First-principles data

Rh(EtCp)(cyclo[CH2CHCHCHCHCH]) adsorbed on Rh(100) was studied in rev-vdW-DF2 (remark: this method missed its lab check; an adsorbate's ring lies on the surface, and has nearly left its metal; some starts fell apart, so it may be short-lived), where its formation energy (against Rh(s), CH4(g) and H2(g)) equals 8.89 eV.
outward B diffusion at PtSi(011) (Si-terminated) (b < a < c, 1.3 × 10¹⁴ cm⁻² B, initial state the most stable site at 2.37–4.73 Å, final state the most stable site up to 2.37 Å deep) was studied in rev-vdW-DF2 + harmonic transition-state theory (remark: not checked against measurements; a host atom moved far off its site), where its log10 of the rate constant in s⁻¹ (200 °C) equals 2.5, its log10 of the rate constant in s⁻¹ (300 °C) equals 4.3 and its log10 of the rate constant in s⁻¹ (400 °C) equals 5.6.
Within HSE06 ΔSCF on r2SCAN geometries, the scandium–fluorine complex (Sc_Hf–F_O) in HfZrO4 (space group #7) (polar orthorhombic phase, Hf and Zr in alternate (001) planes, charge 0, on the O site with 2 Hf at 2.04 to 2.13 Å and 1 Zr at 2.17 Å, atom: Sc with 6 O at 2.11 to 2.31 Å and 1 F at 2.15 Å, part of the defect) (remark: such values missed their lab check, which had only other elements) is found to have a core-level Sc 2p binding-energy shift (relative to Sc on Hf's site at charge -1) of 0.39 eV.
Within r2SCAN on r2SCAN+rVV10 geometries, an O atom (bonded to N of the surface) of reacted O3 (split into HO2 (with H from the slab, on Hf) and H2NO (with NH2 from the slab, with no bond to the surface)) on aminated (001) surface of monoclinic HfO2 with 3.8 bridging NH2 and 3.8 bridging OH groups per nm² (adsorbed at a surface density of 0.95 × 10¹⁴ per cm²) (remark: the surface is metastable, as it has a lower form; other products may be lower; less sure, as electrons probably drifted into a level that the hole pulls down) is found to have a Bader charge of O (with the core hole, counting its charge) of -0.33 e and an adsorbate's gain of Bader electrons with the core hole (which overstates the charge transfer) of 0.52.
Within r2SCAN with semicore states, an In atom (bonded to 5 O at 2.05 to 2.26 Å) in In-Ga-Zn oxide (amorphous, 10:1:1 metal atomic ratio) (defect-free quenched configuration #7) (remark: such values missed their lab check, which had only other elements; a learned potential made the glass) is found to have a quadrupole coupling C_Q of ¹¹⁵In of 318 MHz.
Within TASK, interstitial nitrogen near the Si(001)/SiO2 interface (model 2) (1.3 Å into Si, measured from interface 1, 3 Si bonds (q = +1), 3 Si bonds (q = -1)) (remark: one site in one model; includes a wider rearrangement of the stack; the defect moves or rebonds away from this site; the same calculation in HSE06 missed its lab check) is found to have an effective correlation energy U (charge 0) of -0.02 eV.
Within r2SCAN+rVV10//rev-vdW-DF2, decomposition of adsorbed CHCCHCHCHC to adsorbed CCHCHCHC and adsorbed CH on the Pt(111) surface (remark: the same calculation in rev-vdW-DF2 missed its lab check) is found to have an activation barrier from the adsorbed reactant of 1.06 eV.
Within r²SCAN, an In atom (neighbours O at 2.10, 2.12, 2.15 and 2.34 Å; H at 1.83 Å; nearest metal Ga at 3.02 Å; 1.83 Å from the defect) at an O vacancy with one H 2.4 Å away (charge 0; as H on metal; the missing O was bonded to 2 In and 1 Ga; the metals nearest to the vacant site are Ga at 1.7 Å, In at 2.0 Å, In at 2.6 Å, In at 3.1 Å and Ga at 3.5 Å) in amorphous In-Ga oxide (In:Ga = 1:2) (remark: not checked against measurements; a learned potential made the glass; this method's Ga and In couplings were 30 to 70% too small in two measured radicals; the isotropic part lacks core polarization; this form is never the stable one in HSE06) is found to have an isotropic ¹¹⁵In hyperfine coupling of 77.0 MHz, a principal ¹¹⁵In hyperfine value (smallest in size) of 68.0 MHz, a principal ¹¹⁵In hyperfine value (middle in size) of 70.0 MHz and a principal ¹¹⁵In hyperfine value (largest in size) of 94.0 MHz.
Ni(tmeda)Cl adsorbed on Ni/Si-terminated NiSi(010) (axes b < a < c) (tmeda: tetramethylethylenediamine) was studied in rev-vdW-DF2, where its net Bader charge on the adsorbate equals -0.25 e, its work function change on adsorption (one adsorbate per 1.73 nm²) equals -1.13 eV and its highest harmonic wavenumber of the adsorbate equals 3056 cm-1.
Within r2SCAN+rVV10//rev-vdW-DF2, the reaction HCHO* → CH2* + O* on Ir(111) precovered with 1.9 hfac per nm² (1.61 nm² cell, hfac: hexafluoroacetylacetonate) (remark: the same calculation in rev-vdW-DF2 missed its lab check on clean surfaces' barriers; the clean surface's cell may differ in width) is found to have an energy of the transition state less that on the clean surface, both relative to the gas of 0.20 eV.
Nb impurity in ScAl (space group #221) (element-rich limits at μi = μi(pure element) or where a vacancy formation energy reaches zero, other compounds neglected) was studied in optB86b-vdW on r2SCAN geometries (remark: the same calculation in r2SCAN missed its lab check; this route is in doubt), where its equilibrium activation energy of diffusion by Sc vacancies, from its most stable site (Sc-rich) equals 4.40 eV, its equilibrium activation energy of diffusion by Al vacancies, from its most stable site (Sc-rich) equals 3.28 eV, its equilibrium activation energy of diffusion by Sc vacancies, from its most stable site (Al-rich) equals 1.70 eV and its equilibrium activation energy of diffusion by Al vacancies, from its most stable site (Al-rich) equals 4.39 eV.
Within transition-state theory on RPBE with PBEsol's prefactor, a single Au adatom at a close-packed step on the Ta(110) surface (remark: the same calculation in r2SCAN+rVV10 missed its lab check on barriers) is found to have a rate per path of hopping along the step's foot (25 °C) of 2e+06 s⁻¹, a rate per path of hopping along the step's foot (100 °C) of 3e+07 s⁻¹, a rate per path of hopping along the step's foot (250 °C) of 6.6e+08 s⁻¹ and a rate per path of hopping along the step's foot (400 °C) of 3.7e+09 s⁻¹.
Within DD-r2SCAN, the vacancy–sulfur complex (V_O–S_O) in zincite (ZnO) (net magnetization 1 μB (q = +1), 0 μB (q = 0)) (remark: one charge is never the lowest (negative U); such values missed their lab check) is found to have a relaxation energy (charge +1, from the geometry of charge 0) of 1.10 eV, a Huang Rhys factor (charge +1, from the geometry of charge 0) of 62, an effective phonon energy (charge +1, along the +1/0 configuration coordinate) of 15 meV, a relaxation energy (charge 0, from the geometry of charge +1) of 1.12 eV, a Huang Rhys factor (charge 0, from the geometry of charge +1) of 49 and an effective phonon energy (charge 0, along the +1/0 configuration coordinate) of 20 meV.
Within r2SCAN+rVV10, an N atom (bonded to 2 C and Sn, and to Si of the surface) of intact adsorbed Sn(NMe2)4 on 2×1-reconstructed Si(100) slab with both atoms of every dimer singly F-terminated (adsorbed at a surface density of 0.85 × 10¹⁴ per cm²) (remark: at best metastable, as a reacted form is lower) is found to have a shortest bond length N-C of 1.47 Å, a longest bond length N-C of 1.49 Å, a bond length N-Sn of 2.29 Å, a bond length N-Si (to the surface) of 1.91 Å and a height above the adsorbate-free surface's top heavy atom of 0.2 Å.
Within r2SCAN+rVV10, a perovskite cell of 8 SrZrO3 units with 1 of its strontium atoms replaced by zinc (zero stress, Pm) (remark: not checked against measurements) is found to have a largest displacement of O from its ideal site of 0.83 Å.
Within r2SCAN+rVV10, Be and Ge co-doped wurtzite GaN (8.33% and 8.33% of cation sites, respectively) (cell relaxed to zero stress, single Ga40Be4Ge4N48 SQS, lowest-energy polarization inversion path found with no imposed uniformity, 48 f.u.) (remark: not checked against measurements) is found to have a switching barrier of 110.7 meV per formula unit.
An In atom (neighbours O at 2.01, 2.06, 2.08, 2.16 and 2.58 Å; nearest metal Zn at 2.79 Å) in In-Ga-Zn oxide (amorphous, 2:3:1 metal atomic ratio) (defect-free quenched configuration #8) was studied in r2SCAN ΔSCF (remark: not checked against measurements; a learned potential made the glass), where its core-level In 3d binding-energy shift (relative to its element's mean in the defect-free film) equals -0.08 eV.
Interstitial Ag in zinc-blende AlAs (space group F-43m) (in the lowest form on its migration path) was studied in GGA-PBEsol (remark: a rival form or path lies close; not checked against measurements), where its isotropic principal value of the elastic dipole (positive if it expands the crystal) (charge +1, Fermi level at the valence band top) equals 5.9 eV.
Within r²SCAN, an O atom (bonded to 1 In, 1 Ga and 1 Zn; 2.93 Å from the defect) at an O vacancy with one H 2.3 Å away (charge -1; as H on metal; the missing O was bonded to 1 In and 2 Ga; the metals nearest to the vacant site are Ga at 1.7 Å, In at 1.7 Å, Ga at 2.2 Å, Zn at 3.2 Å and In at 3.2 Å) in In-Ga-Zn oxide (amorphous, 2:1:1 metal atomic ratio) (remark: such values missed their lab check; a learned potential made the glass; it may ionize in a larger cell; metals trap two of the electrons, and in HSE06 such forms are almost never as stable as charge +1) is found to have a quadrupole coupling C_Q of ¹⁷O of 5.96 MHz and a field-gradient asymmetry η of 0.51.
The band of the Ru-C stretch of CH bonded to two C and Ru (mixed with the skeletal bend at CH bonded to two C and Ru; one mode per cell) at the reacting site after the step Ru(chd)(CO)3 → Ru(chd)(CO)2* + CO (chd = 1,3-cyclohexadiene) on (0001) surface of β-Si3N4 bearing 6.0 NH2 and 6.0 NH per square nanometer (slab model with a cell area of 1.5 nm²) was studied in GGA-PBEsol (remark: not checked against measurements; the product may have lower forms), where its infrared intensity (per cell, field normal to the surface) equals 0.2 km/mol.
Mn_4/α-cristobalite SiO2(101), F coverage 4.9 per nm² (lowest-energy structure found, unreacted with the surface) was studied in r2SCAN+rVV10 (remark: this method missed its lab check; rests on an intact structure that is metastable against reacting with the surface; the flat form isn't level), where its binding energy per atom against isolated adatoms (positive if bound) equals 1.04 eV, its energy to detach one atom as an isolated adatom equals 1.61 eV, its binding energy per atom against free atoms (positive if bound) equals 1.19 eV and its energy to split into adsorbed clusters of 2 and 2 atoms equals 2.03 eV.
An O atom (bonded to 1 In and 2 Ga at 1.88 to 2.16 Å) in In-Ga-Zn oxide (amorphous, 1:1:2 metal atomic ratio) (defect-free quenched configuration #8) was studied in LAK on r2SCAN geometries (remark: such values missed their lab check; a learned potential made the glass), where its quadrupole coupling C_Q of ¹⁷O equals 6.07 MHz.
Within HSE06, the magnesium–magnesium complex (Mg_Al–Mg_Al) in theta-Al2O3 (global-minimum configuration found for each charge state) (remark: the supercell may bias an open shell's anisotropy; not checked against measurements) is found to have a change in formation energy at a hydrostatic volume change of -1.5% (charge +1, Fermi level at the valence band top) of 259 meV, a change in formation energy at a hydrostatic volume change of +1.5% (charge +1, Fermi level at the valence band top) of -261 meV, a change in formation energy at -2% biaxial strain in the (001) plane (charge +1, Fermi level at the valence band top) of 654 meV, a change in formation energy at +2% biaxial strain in the (001) plane (charge +1, Fermi level at the valence band top) of -771 meV, a change in formation energy at -1% strain under uniaxial stress along [100] (charge +1, Fermi level at the valence band top) of 139 meV and a change in formation energy at +1% strain under uniaxial stress along [100] (charge +1, Fermi level at the valence band top) of -147 meV.
Within r²SCAN, an O atom (bonded to 1 In, 1 Ga and 1 Zn; 2.60 Å from the defect) at an O vacancy holding two H (charge 0; as two H on metals; the missing O was bonded to 2 In and 2 Zn; nearest metals In at 2.0 Å, Zn at 2.0 Å, Zn at 2.2 Å, In at 2.7 Å and Ga at 3.3 Å) in amorphous InGaZnO4 generated with a cooling rate of 3 K/ps (remark: such values missed their lab check; a learned potential made the glass) is found to have a quadrupole coupling C_Q of ¹⁷O of 4.64 MHz and a field-gradient asymmetry η of 0.80.